Calculated properties

According to r2SCAN, Ti2CoNiIr2Al2 (P-4m2, tetragonal) has a Ti-3d N(E_F) per eV per Ti atom of 0.59, a Co-3d N(E_F) per eV per Co atom of 0.29, a Ni-3d N(E_F) per eV per Ni atom of 0.80, an Ir-5d N(E_F) per eV per Ir atom of 0.29 and an Al-3p N(E_F) per eV per Al atom of 0.24.

At the r2SCAN level, LaPt2Ga2 (I4/mmm) shows a La-5d N(E_F) per eV per La atom of 0.81, a La-4f N(E_F) per eV per La atom of 0.095, a Pt-5d N(E_F) per eV per Pt atom of 0.50, a Ga-4s N(E_F) per eV per Ga atom of 0.048 and a Ga-4p N(E_F) per eV per Ga atom of 0.44.

According to r2SCAN, CoRhIrPt (P4mm, tetragonal) has a Co-3d N(E_F) per eV per Co atom of 1.21, a Rh-4d N(E_F) per eV per Rh atom of 1.06, an Ir-5d N(E_F) per eV per Ir atom of 0.97 and a Pt-5d N(E_F) per eV per Pt atom of 0.60.

At the r2SCAN level, LaMgAuZn (F-43m, cubic) shows a La-5d N(E_F) per eV per La atom of 0.93, a La-4f N(E_F) per eV per La atom of 0.095, an Au-5d N(E_F) per eV per Au atom of 0.060 and a Zn-3d N(E_F) per eV per Zn atom of 0.008.

At the r2SCAN level, AcRu2B2 (Fddd, orthorhombic) shows an Ac-6d N(E_F) per eV per Ac atom of 0.28, an Ac-5f N(E_F) per eV per Ac atom of 0.098, a Ru-4d N(E_F) per eV per Ru atom of 0.55 and a B-2p N(E_F) per eV per B atom of 0.21.

According to r2SCAN, La2O (P4/mmm, tetragonal) has a La-5d N(E_F) per eV per La atom of 1.18, a La-4f N(E_F) per eV per La atom of 0.14 and an O-2p N(E_F) per eV per O atom of 0.10.

According to r2SCAN, MnTa3S6 (P6_322, hexagonal) has a Mn-3d N(E_F) per eV per Mn atom of 0.16, a Ta-5d N(E_F) per eV per Ta atom of 0.64 and a S-3p N(E_F) per eV per S atom of 0.082.

According to r2SCAN, Sr3AlSn3 (C2/m, monoclinic) has a Sr-4d N(E_F) per eV per Sr atom of 0.28, an Al-3p N(E_F) per eV per Al atom of 0.14, a Sn-5s N(E_F) per eV per Sn atom of 0.023 and a Sn-5p N(E_F) per eV per Sn atom of 0.17.